HSE gives FeAuF6 (R-3) (-1.6% biaxial strain in the (10-10) plane) a largest spin moment on one atom of 4.190 μB, an energy relative to the unstrained cell of 1.497 meV/atom and a mean in-plane stress, positive in tension of -1.051 GPa.